Calculated properties

crystal & space group & case & functional & work function [eV] \\
\hline
manganese niobium sulfide MnNb$_{4}$S$_{8}$ & P6$_{3}$/mmc & (0001) face, terminated by 4 S over 4 Nb & r²SCAN & 6.13 \\
Nb$_{2}$GeSiSb$_{2}$ & P$\bar{4}$m2 & (100) face, terminated by a half layer of NbGeSb over NbSiSb & r²SCAN & 4.49 \\
YNi5 & P6/mmm & (10-10) surface, ending in YNi over Ni & r²SCAN & 3.59 \\
thiospinel CuIr2S4 & Fd-3m & (110) surface, ending in S over Ir & r²SCAN & 5.21 \\
intermetallic Cr$_{3}$Pt & Pm$\bar{3}$n & (111) face, terminated by Pt over 3 Cr & r²SCAN & 4.19 \\
ordered Hf$_{0.8}$Ti$_{0.2}$C & I4/m & (100) face, terminated by a half layer of TiC over HfC & r²SCAN & 3.99 \\
yttrium scandium aluminum carbide YSc$_{2}$AlC & P4/mmm & (100) face, terminated by YScC over ScAl & r²SCAN & 3.11 \\
SrAu5 & P6/mmm & (11-21) surface, ending in Au over SrAu4 & r²SCAN & 4.17 \\
intermetallic CaAgBi & P6$_{3}$mc & (0001) face, terminated by a half layer of Ca over Ag & r²SCAN+rVV10 & 2.18 \\
Ba4SrAu3 & Cc & (102) surface, ending in Ba4SrAu2 over Au & r²SCAN & 2.49 \\
intermetallic ScMg$_{2}$Rh & I4/mmm & (103) face, terminated by Mg over Mg and Mg & r²SCAN & 3.40 \\
Zr$_{2}$SnC MAX phase & - & (10$\bar{1}$1) face, terminated by Sn over Zr and C & r²SCAN & 3.85 \\
intermetallic LaCoAl$_{4}$ & Pmma & (100) face, terminated by Al over LaCoAl & r²SCAN & 3.96 \\
zirconium nickel phosphide ZrNi$_{2}$P$_{2}$ & I4/mmm & (101) face, terminated by P over Ni & r²SCAN & 5.16 \\
intermetallic Er$_{2}$RuIn & P4/mmm & (100) face, terminated by RuIn over 2 Er & r²SCAN & 4.05 \\
manganese ruthenium arsenide MnRuAs & P$\bar{6}$2m & (0001) face, terminated by Mn$_{3}$As over Ru$_{3}$As$_{2}$ & r²SCAN & 3.37 \\